Simulation summary

Calculations on an O atom (neighbours In at 2.10 Å (which has 5 O), In at 2.17 Å (5 O), In at 2.26 Å (6 O), In at 2.35 Å (6 O); 2.31 Å from the defect) at an O vacancy (charge +2; the missing O was bonded to 2 In and 2 Ga; nearest metals In at 2.3 Å, Ga at 2.5 Å, In at 2.6 Å, Ga at 3.0 Å and Ga at 3.3 Å) in a-InGaZnO4 at a low density of 5.53 g/cm³ with LAK ΔSCF on r2SCAN geometries (remark: not checked against measurements; a learned potential made the glass; without the cell's charged background, about 0.2 eV higher per unit of positive charge) yield an oxygen 1s core-level binding energy minus its mean value in the film without defects of 0.34 eV. With HSE06 ΔSCF, we obtain for an O atom (bonded to 2 Al at 1.75 to 1.84 Å and 2 Zn at 2.01 to 2.12 Å; 0.1 Å into the amorphous Al2O3 from the interface) in a stack of amorphous Al2O3/amorphous InGaZn4O7 heterostructure (remark: atoms' shifts narrowly missed their lab check; one small model of the interface; includes this model's interface dipole) an O 1s XPS peak shift towards higher binding energy from the average position inside the amorphous InGaZn4O7 of 0.43 eV. Calculations on an Ag(Hf) center in monoclinic hafnia (P21/c) (charge -1, atom: O with 3 Hf at 2.04 to 2.16 Å, 3.0 Å from the defect) with r2SCAN ΔSCF (remark: such values missed their lab check) yield an O 1s binding energy shift with respect to the corresponding site in the pristine bulk of -1.00 eV, an O 1s XPS chemical shift vs. the mean of all oxygen sites in the defect-free crystal of -0.76 eV, an initial-state contribution to the O 1s core-level shift relative to the same site in the perfect crystal of -0.94 eV and a core-hole screening component of the oxygen 1s XPS chemical shift vs. the same crystallographic site in the defect-free crystal of -0.06 eV. With HSE06 ΔSCF on r2SCAN+rVV10 geometries, we obtain for an O atom (bonded to C, and to Si of the surface) of intact adsorbed acetic acid on SiO2 (amorphous, dried, strained and exposed Si, free OH: 1.4/nm²) (adsorbed at a surface density of 0.69 × 10¹⁴ per cm²) (remark: not checked against measurements; one small patch, and a learned potential made the glass; the surface is metastable, as it has a lower form; at best metastable, as a reacted form is lower) an O 1s CLS vs. C-bonded O in gas-phase AcOH of 1.89 eV. Calculations on an O atom (of a hydroxyl; neighbours Zn at 1.92 Å (which has 4 O), In at 2.18 Å (5 O); H at 0.990 Å; 0.99 Å from the defect) at interstitial H (charge +1; as a hydroxyl; nearest metals Zn at 2.4 Å, In at 2.5 Å, Ga at 2.5 Å, Ga at 2.5 Å and Zn at 2.6 Å) in amorphous multicomponent oxide with In, Ga and Zn cations in a mole ratio of 2:1:2 with HSE06 ΔSCF on r2SCAN geometries (remark: a learned potential made the glass; without the cell's charged background, about 0.2 eV higher per unit of positive charge) yield an oxygen 1s core-level binding energy minus its mean value in the film without defects of 1.59 eV. With HSE06 ΔSCF on r2SCAN geometries, we obtain for an O atom (neighbours Ga at 1.90 Å (which has 4 O), Ga at 1.92 Å (4 O), Zn at 2.02 Å (4 O), Zn at 2.23 Å (5 O); 2.69 Å from the defect) at an O vacancy holding one H (charge +1; as H on metal; the missing O was bonded to 2 Ga and 1 Zn; nearest metals Ga at 1.8 Å, Zn at 2.2 Å, Ga at 2.8 Å, Ga at 3.1 Å and Ga at 3.3 Å) in amorphous ternary oxide containing gallium and zinc in a mole ratio of 2 to 1 (remark: not checked against measurements; a learned potential made the glass; without the cell's charged background, about 0.2 eV higher per unit of positive charge) an oxygen 1s core-level binding energy minus its mean value in the film without defects of 0.79 eV. Calculations on an O atom (bonded to 1 H at 0.99 Å, 1 Ga at 2.08 Å, 1 In at 2.27 Å and 1 Hf at 2.33 Å; bonded to the added H; 2.0 Å into the amorphous In3GaZn2O8 from the interface) at N on O's site with added H (charge +3; spin moment 1 μB; 1.8 Å into the amorphous In3GaZn2O8 from the interface) in a stack of amorphous HfO2/amorphous In3GaZn2O8 heterostructure with r2SCAN ΔSCF on HSE06 geometries (remark: atoms' shifts narrowly missed their lab check; one small model of the interface; the mean of any spin-split line; includes a wider rearrangement of the stack; atoms move off their sites; a lower structure may be missing) yield a ΔEB(O 1s) relative to the same atom in the defect-free system of 2.24 eV. Calculations on an O atom (bonded to 1 Al at 1.83 Å and 2 Hf at 2.09 to 2.13 Å; 2.8 Å from the defect's centre; 1.7 Å into the amorphous HfO2 from the interface) at an O vacancy (charge 0; 3.1 Å into the amorphous HfO2 from the interface) in a stack of amorphous HfO2 on amorphous Al2O3 with PBEsol ΔSCF on HSE06 geometries (remark: atoms' shifts narrowly missed their lab check; one small model of the interface) yield a ΔEB(O 1s) relative to the same atom in the defect-free system of 0.07 eV, an initial-state O 1s binding energy shift relative to the same atom in the defect-free structure of 0.19 eV and a final-state contribution to the O 1s core-level shift relative to the same atom without the defect of -0.12 eV. Calculations on an O atom (bonded to 2 Ga at 1.90 Å and 1 Hf at 2.08 Å; at the interface) in a stack of HfO2/GaAs(001) stack (Ga-terminated substrate) with r2SCAN ΔSCF on HSE06 geometries (remark: atoms' shifts narrowly missed their lab check; one small model of the interface) yield an O 1s XPS peak shift towards higher binding energy from the average position inside the amorphous HfO2 of 0.34 eV. With r2SCAN ΔSCF, we obtain for an O atom (neighbours Ga at 1.87 Å (which has 4 O), Zn at 1.97 Å (4 O), Zn at 2.02 Å (4 O), Zn at 2.05 Å (4 O); 3.07 Å from the defect) at an O vacancy holding one H (charge +1; as H on metal; the missing O was bonded to 4 Zn; nearest metals Zn at 1.8 Å, Zn at 2.0 Å, Zn at 2.5 Å, Zn at 3.0 Å and Ga at 3.0 Å) in amorphous Ga-Zn oxide (Ga:Zn = 1:2) (remark: not checked against measurements; a learned potential made the glass; without the cell's charged background, about 0.2 eV higher per unit of positive charge) an oxygen 1s core-level binding energy minus its mean value in the film without defects of 0.48 eV. Calculations on an O atom (neighbours Ga at 1.91 Å (which has 5 O), In at 2.09 Å (5 O), In at 2.35 Å (6 O), In at 2.40 Å (6 O); 2.88 Å from the defect) at an O vacancy (charge +2; the missing O was bonded to 2 In and 1 Ga; nearest metals In at 2.1 Å, Ga at 2.4 Å, In at 2.8 Å, In at 3.1 Å and In at 3.5 Å) in amorphous ternary oxide containing indium and gallium in a mole ratio of 3 to 1 with LAK ΔSCF on r2SCAN geometries (remark: not checked against measurements; a learned potential made the glass; includes a lasting rearrangement of the glass; without the cell's charged background, about 0.2 eV higher per unit of positive charge) yield an oxygen 1s core-level binding energy minus its mean value in the film without defects of 0.12 eV. Calculations on an O atom (bonded to 2 Hf at 1.94 to 2.00 Å with an angle of 124°; 1.6 Å into the amorphous HfO2 from the interface) in a stack of HfO2 on Ge(001) with r2SCAN ΔSCF on HSE06 geometries (remark: atoms' shifts narrowly missed their lab check; one small model of the interface) yield an O 1s XPS peak shift towards higher binding energy from the average position inside the amorphous HfO2 of -0.31 eV. Calculations on a Si(Ge) center in α-quartz germania (charge 0, atom: O with 1 Si at 1.63 Å and 1 Ge at 1.74 Å, 1.6 Å from the defect) with HSE06 ΔSCF on r2SCAN geometries (remark: such values missed their lab check) yield a binding-energy shift of the O 1s photoemission peak from its position in the defect-free material of 0.11 eV. With LAK ΔSCF on r2SCAN geometries, we obtain for an O atom (neighbours In at 2.13 Å (which has 5 O), In at 2.16 Å (5 O), Ga at 2.20 Å (5 O), In at 2.33 Å (5 O); 2.44 Å from the defect) at an O vacancy (charge +2; the missing O was bonded to 4 In; nearest metals In at 2.1 Å, In at 2.5 Å, In at 2.6 Å, In at 2.7 Å and Zn at 3.6 Å) in amorphous multicomponent oxide with In, Ga and Zn cations in a mole ratio of 2:1:1 (remark: not checked against measurements; a learned potential made the glass; without the cell's charged background, about 0.2 eV higher per unit of positive charge) an oxygen 1s core-level binding energy minus its mean value in the film without defects of 0.27 eV. Calculations on an O atom (bonded to 3 Al at 1.76 to 1.80 Å; bonded to the added Al; 2.0 Å into the amorphous Al2O3 from the electrode's outer plane) at Al on Ta's site (0.3 Å outside the electrode's outer plane) in a stack of TaN(001)/a-Al2O3/TaN(001) stack with 4.8 extra O atoms per nm² with PBEsol ΔSCF on r2SCAN geometries (remark: atoms' shifts narrowly missed their lab check; one small model of the interface; the stack has a lower, rebuilt form; the shift's zero is unsure by a few tenths of an eV) yield an O 1s CLS vs. the mean BE 3–5.5 Å from the metal in defect-free a-Al2O3 of 0.33 eV, an initial-state binding-energy shift ΔE_init of O 1s w.r.t. the site average in pristine a-Al2O3 at a distance of 3 to 5.5 Å from the metal of 0.54 eV and a final-state relaxation contribution to the O 1s BE shift relative to the average for atoms 3 to 5.5 Å from the metal in pristine amorphous Al2O3 of -0.21 eV. With LAK ΔSCF on r2SCAN geometries, we obtain for an O atom (bonded to 1 Ti at 1.95 Å and 2 Hf at 2.12 to 2.21 Å; 3.1 Å from the defect's centre; 2.1 Å into the monoclinic HfO2(010) from the electrode's outer plane) at C on N's site (in the electrode's outer plane) in a stack of monoclinic HfO2(010) between TiN(001) electrodes with 3.7 more O per nm² (remark: atoms' shifts narrowly missed their lab check; one small model of the interface; the shift's zero is unsure by a few tenths of an eV) an O 1s XPS chemical shift relative to the average binding energy 3–5.5 Å from the metal electrode in defect-free monoclinic HfO2(010) of -0.56 eV.